First-principles data

| formula | system | functional | remark | result |
|---|---|---|---|---|
| non-crystalline SiO2 with 4.1 surface OH groups per square nanometer | reaction WF6 → WF5* + F* at a full inhibitor layer of bis(dimethylamino)dimethylsilane (bound by SiMe2(NMe2)2 + H* → SiC4H12N* + C2H7N; 2.1 per nm²), surface cell area 1.45 nm², p = 10 Pa | transition-state theory on HSE06-D3(BJ)//r²SCAN+rVV10 | not checked against measurements; an unconfirmed saddle; one patch of a glass that a learned potential made; the slab has a lower form; with estimated vibrations | log10 of the rate constant from the adsorbed state in s⁻¹ at 400 °C -1.7 |
| amorphous Si3N4 with 4.3 NH2 and 4.3 NH per nm² | reaction RuO4 → RuO4* (in which the surface's Si-N bond parts) at a full inhibitor layer of hexafluoroacetylacetone (enol) (bound by Hhfac + NH2* → C5HO2F6* + NH3; 1.7 per nm²), 1.16 nm² cell, gas at 10 Pa | transition-state theory on rev-vdW-DF2//r²SCAN+rVV10 | not checked against measurements; a structure isn't fully relaxed; from a constrained structure, not a true saddle; its edge-sharing tetrahedra may be unusually reactive; one patch of a glass that a learned potential made; the slab has a lower form; with estimated vibrations | log10 of the rate constant from the adsorbed state in s⁻¹ at 250 °C -17.3 |
| bare Cu(110) | reaction Hf(NMe2)4 → Hf(NMe2)3* + NMe2* (Hf(NMe2)4 = tetrakis(dimethylamido)hafnium) at a full inhibitor layer of butanethiol (bound by BuSH → C4H9S* + ½ H2; 5.6 per nm²), 1.08 nm² cell, gas at 10 Pa | transition-state theory on rev-vdW-DF2//r²SCAN+rVV10 | not checked against measurements; a surface atom is drawn up, over an unknown barrier; from a constrained structure, not a true saddle; the inhibitors move aside, over an unknown barrier; with estimated vibrations | log10 of the rate constant from the adsorbed state in s⁻¹ at 250 °C -31.6 |
| amorphous Al2O3 with 7.2 OH per nm² | reaction O-[C3H9Si]* + Hf(NMe2)4 → O-Hf(NMe2)3* + [C3H9Si]NMe2 (Hf(NMe2)4 = tetrakis(dimethylamido)hafnium) at a full inhibitor layer of (dimethylamino)trimethylsilane (bound by SiMe3(NMe2) + H* → SiC3H9* + C2H7N; 2.7 per nm²), less one molecule per cell,, 1.11 nm² cell, gas at 10 Pa | transition-state theory on optB88-vdW//r²SCAN+rVV10 | not checked against measurements; one patch of a glass that a learned potential made; the slab has a lower form; with estimated vibrations | log10 of the rate constant from the adsorbed state in s⁻¹ at 250 °C -4.0 |
| non-crystalline HfO2 with 6.7 surface OH groups per square nanometer | reaction O-H* + Hf(MeCp)2Me2 → O-Hf(MeCp)Me2* + MeCpH (Hf(MeCp)2Me2 = dimethylbis(methylcyclopentadienyl)hafnium) at a full inhibitor layer of (dimethylamino)trimethylsilane (bound by SiMe3(NMe2) + H* → SiC3H9* + C2H7N; 2.5 per nm²), less one molecule per cell,, surface cell area 1.19 nm², p = 10 Pa | transition-state theory on ωB97M-V//r²SCAN+rVV10 | not checked against measurements; one patch of a glass that a learned potential made; with estimated vibrations | log10 of the rate constant from the adsorbed state in s⁻¹ at 250 °C -15.8 |
| clean (0001) surface of ruthenium | reaction CCTBA → Co2(CO)5(C6H10)* + CO* (CCTBA = dicobalt hexacarbonyl tert-butylacetylene), surface cell area 1.01 nm², p = 10 Pa | transition-state theory on rev-vdW-DF2//r²SCAN+rVV10 | this method missed its lab check on sticking probabilities; a lower path may exist; the adsorbed molecule has a nearly broken bond; with estimated vibrations | log10 of the rate constant from the adsorbed state in s⁻¹ at 250 °C 9.6 |
| clean (110) surface of molybdenum | reaction Mo(NtBu)2(NMe2)2 → Mo(NtBu)(NMe2)2* + NtBu* (Mo(NtBu)2(NMe2)2 = bis(tert-butylimido)bis(dimethylamido)molybdenum) at a full inhibitor layer of butanal (bound by butanal → C4H7O* + ½ H2; 5.9 per nm²), less one molecule per cell,, surface cell area 1.54 nm², p = 10 Pa | transition-state theory on optB88-vdW//r²SCAN+rVV10 | not checked against measurements; a structure isn't fully relaxed; a surface atom is drawn up, over an unknown barrier; from a constrained structure, not a true saddle; its electronic state is in doubt; with estimated vibrations | log10 of the rate constant from the adsorbed state in s⁻¹ at 250 °C -52.4 |